BLYP predicts that K2LaYO4 (space group P2/m) (remark: doubtful) has a me* of 0.77 m_0.
vdW-DF2 predicts that CsRb5Cl2Br4 (space group C2/m) has a me* of 0.38 m_0.
DFT (PBEsol) gives NaAg3TiS4 (space group P-43m) a me* of 0.62 m_0.
r2SCAN meta-GGA gives In2GaAlSb4 (space group I-4) a me* of 0.04 m_0.
LDA+SOC gives NaRhSe2 (space group P-3m1) a me* of 0.25 m_0.
DFT-LDA gives Mg2S3O (space group P21) a me* of 1.17 m_0.
r2SCAN meta-GGA predicts that K2LiTlI4 (space group P2/m) has a me* of 0.54 m_0.
r2SCAN meta-GGA gives NaCdTeI (space group R3m) a me* of 0.37 m_0.